Computed values

## the reaction (CH3)3CNH2* → CH3C(CH2)(CH3)NH2* + H* on Ru(0001) precovered with 3.1 Me-amd per nm², 1.59 nm² cell, Me-amd: N,N'-dimethylacetamidinate
r²SCAN+rVV10//rev-vdW-DF2 results
remark: the same calculation in rev-vdW-DF2 missed its lab check on clean surfaces' barriers; it binds differently on the clean surface; the clean surface's cell may differ in width
transition-state destabilization relative to the clean surface, both energies referenced to the gas (positive = less stable): 1.56 eV

## surface reaction HCOOH* → COOH* + H* over Ir(211) in the presence of 1.6 adsorbed acac groups per nm², 1.82 nm² cell, acac: acetylacetonate
rev-vdW-DF2 results
remark: this method missed its lab check on clean surfaces' barriers; the layer has a lower arrangement that the search missed; counts from the reactant's rearranged layer; the top may be too high, as its layer is in a higher form than the reactant's; the search may have missed a lower arrangement of the layer; the clean surface's cell may differ in width; the clean surface's value is doubtful
transition-state destabilization relative to the clean surface, both energies referenced to the gas (positive = less stable): 0.27 eV

## reaction Mo(CH2CHCH2)Cp(CO)2* → Mo(cyclo[CCHCHCHCH])(CH2CHCH2)(CO)2* + H* on Mo(110) precovered with 11.4 O per nm², A = 1.75 nm²
RPBE//rev-vdW-DF2 results
remark: the layer has a lower arrangement that the search missed; the layer rearranges into a higher form than its reference, and a lower one may exist; it binds differently on the clean surface
transition-state destabilization relative to the clean surface, both energies referenced to the gas (positive = less stable): 4.72 eV

## surface step Rh(acac)3* → Rh(CH3C(O)CHC(CH2)O)(acac)2* + H* on a slab of Rh(211) carrying 5.6 preadsorbed NH per nm², 1.78 nm² cell, acac: acetylacetonate
optB88-vdW//rev-vdW-DF2 results
remark: the same calculation in rev-vdW-DF2 missed its lab check on clean surfaces' barriers; it binds differently on the clean surface
transition-state destabilization relative to the clean surface, both energies referenced to the gas (positive = less stable): 1.41 eV